We ran r2SCAN on AlNbO4 in I41/a (at 5 GPa) and found that its mean atomic volume is 9.4 A^3/atom. When BaSrScTaO₆ in F4̄3m is calculated with PW91, the calculated band gap is 3.12 eV.